First-principles data

With r²SCAN+rVV10, we obtain for ordered GeTe₀.₅S₀.₅ (#11) a formation energy of -0.10 eV/atom.
With r²SCAN+rVV10, we obtain for a VSe₂I₂(221̄) slab (#12) a surface energy of 0.22 J/m2.